Computed values

Crystal	Symmetry	Case	Functional	Remark	Result	measured
Cu2CdIn2Se5	Cm	-	MACE-MPA-0+D3(BJ) (machine-learned potential)	-	volume per atom 25 Å³/atom	-
K2Li2TeSe	Pmc2_1	-	PET-OMAD-S (machine-learned potential)	-	bulk elastic modulus 22 GPa	-
Ta6BSi2	P-62m	-	r²SCAN	-	formation enthalpy -0.5 eV/atom	-
delafossite PdCoO2	R-3m	under biaxial strain of +2.4% in the (0001) plane	r²SCAN	-	DOS within ~0.2 eV of EF 0.129 states/eV per atom; E_strained − E_unstrained 14.40 meV/atom; avg. in-plane stress (+ = tension) 8.981 GPa	-
Ta2Nb3VN6	P-6m2	-	GGA-PBEsol	-	DOS within ~0.4 eV of EF 0.275 states/eV per atom; G_VRH 205.5 GPa; aggregate Young's modulus Y (VRH) 514.5 GPa; elastic constant C11 628.4 GPa; elastic constant C12 216.2 GPa; elastic constant C13 189.1 GPa	-
In2AlPSb2	Cm	P = 4 GPa	PET-OMat-S (machine-learned potential)	-	lowest optical phonon frequency at Γ (imaginary shown as negative) 44.05 cm-1	-
SrSe3	Pc	-	rev-vdW-DF2	-	calculated bandgap 0.3 eV	-
Ga4P3As	P3m1	under biaxial strain of +1% in the (11-20) plane	r²SCAN	-	lowest optical phonon frequency at Γ (imaginary shown as negative) 59.60 cm-1; mean clamped-ion dielectric constant 9.692; direction-averaged n(0) 3.113	-
TaNb3Ni2	Fmm2	at the lattice parameters of TaW3Ni2	r²SCAN	-	lowest optical phonon frequency at Γ (imaginary shown as negative) 103.7 cm-1	-
RhIn2	Cmc2_1	uniaxially strained by -3% along [001]	MACE-MPA-0 (machine-learned potential)	-	volume per atom 23 Å³/atom	-
W5Mo4	I4/mmm	P = 2.5 GPa	EAM (force field)	-	volume per atom 16 Å³/atom	-
SnTiO3	P2_1/m	at the lattice parameters of PbTiO3	LC-ωPBE	-	calculated smallest direct gap 8.230 eV	-
La2YTl3S3TeSe2	P1	-	rev-vdW-DF2	-	volume per atom 31 Å³/atom	-
Sr2ScSbO6	R-3	-	SevenNet-0+D3(BJ) (machine-learned potential)	-	volume per atom 13 Å³/atom	-
HfZrRu2Sb2	P-4m2	+1.2% uniaxial strain along [110]	rVV10	-	volume per atom 22 Å³/atom	-
HfZrO4	Pmn21	-1.5% uniaxial strain along [100]	GGA-PBEsol	-	static dielectric constant κ 26	Hf0.5Zr0.5O2 (alloy, mixed orthorhombic/tetragonal): static permittivity 61 (298 K, 10 nm ALD film, oxygen-deficient (0.1 s ozone dose), 1 kHz, zero bias, small-signal capacitance)
RbLiMgSe2	I-4m2	-	DD-r²SCANH	-	calculated smallest direct gap 4.637 eV	-
SrCa2O3	P-3m1	at 4 GPa	PET-OMat-S (machine-learned potential)	-	average lattice thermal conductivity at 300 K 9.562 W/mK; lattice thermal conductivity perpendicular to the c axis at 300 K 10.00 W/mK; phonon thermal conductivity along the c-axis at 300 K 8.682 W/mK; directionally averaged lattice thermal conductivity at 300 K without isotope scattering 9.661 W/mK	-
LaPtSi3	I4mm	at the lattice parameters of LaPtGe3	rev-vdW-DF2	-	DOS within ~0.2 eV of EF 0.299 states/eV per atom	-
SnGe3	P-4m2	+0.5% biaxial strain in the (001) plane	r²SCAN	-	volume per atom 26 Å³/atom	-
L12 ScRh3	-	-	WC	-	DOS within ~0.2 eV of EF 0.930 states/eV per atom; mean Fermi speed 3.952 10⁵ m/s	-
AgZn2GaTe4	I-42m	-	r²SCAN	without LO-TO splitting	top zone-centre optical mode 205 cm-1	-
Li2OsCl6	R-3	-	r²SCAN+D3(BJ)	-	volume per atom 21 Å³/atom	-
SnBr2 (tin(II) bromide)	C2/m	uniaxially strained by +1.5% along [100]	rVV10	-	lowest optical phonon frequency at Γ (imaginary shown as negative) 24.67 cm-1	-